LiAuF6 [No. 148], -0.8% biaxial strain in the (0001) plane; DFT-LDA; frequency of the lowest Γ-point optical mode (negative values denote imaginary frequencies) 171.4 cm-1
WTeSe, 2D form, +1.5% biaxial strain in its plane; DFT (PBEsol); frequency of the lowest Γ-point optical mode (negative values denote imaginary frequencies) 78.66 cm-1
Ca2PCl [No. 156]; DFT (PBEsol); frequency of the lowest Γ-point optical mode (negative values denote imaginary frequencies) 95.81 cm-1; average high-frequency dielectric constant 4.908; directionally averaged long-wavelength refractive index 2.215; extraordinary minus ordinary refractive index -0.277
Hg3SeTe2 [P3m1]; PET-MAD-S 1.6 (machine-learned potential); frequency of the lowest Γ-point optical mode (negative values denote imaginary frequencies) 14.44 cm-1
ordered Sn0.2Si0.8C [No. 119]; DFT (PBEsol); frequency of the lowest Γ-point optical mode (negative values denote imaginary frequencies) 139.0 cm-1
Pb2HfTiO6 [No. 160]; MACE-MPA-0 (machine-learned potential); frequency of the lowest Γ-point optical mode (negative values denote imaginary frequencies) -30.94 cm-1
ZrSe2 [No. 137]; r2SCAN meta-GGA; frequency of the lowest Γ-point optical mode (negative values denote imaginary frequencies) -48.37 cm-1
InAl3Sb2As2 [No. 38]; r²SCAN+D3(BJ); frequency of the lowest Γ-point optical mode (negative values denote imaginary frequencies) 42.10 cm-1